First-principles data

When CrP [P63/mmc] is calculated with GGA-PBEsol, the theoretical density is 5.800 g cm⁻³, the average nearest-neighbor distance is 2.299 angstrom, the cell parameter a is 3.037 angstrom, the c-axis lattice parameter is 5.949 angstrom and the avg. NN distance at the P site (6 neighbors) is 2.299 angstrom. Experimentally, CrP (Pnma) has a density of 5.49 g/cm³ (theoretical density).